According to DFT-PBEsol, VZrCN (P4/nmm) has an electronic density of states near the Fermi level (within about 0.2 eV) of 0.473 states/eV per atom, a Voigt–Reuss–Hill shear modulus of 161.3 GPa, an isotropic Young's modulus in the Voigt–Reuss–Hill (VRH) scheme of 401.9 GPa, a single-crystal elastic constant C11 of 528.3 GPa, a single-crystal elastic constant C12 of 210.1 GPa and a single-crystal elastic constant C13 of 133.1 GPa.

At the WC level, Na$_{2}$KAs (Fm-3m) shows a reciprocal of the direction-averaged inverse hole effective mass of 0.196 m₀.